VNbO4 (C2/c), (110) surface, 8.8 Å film | HSE12 | IP 6.37 eV
SrO4Cl2 (Ccce), sheet, 2 layers | r2SCAN+D3(BJ) | IP 4.88 eV